Computed values

compound & space group & theory & result \\
\hline
LaAsSe & #11 & r2SCAN+rVV10 & crystallographic density D$_x$ 6.30 g/cm^3; E$_{coh}$ 5.14 eV atom⁻¹ \\
V$_7$Ga & #200 & PBE & crystallographic density D$_x$ 6.50 g/cm^3; decomposition energy (negative if stable) -17 meV atom⁻¹; E$_{coh}$ 5.14 eV atom⁻¹; total DOS at the Fermi energy 1.03 per eV per atom \\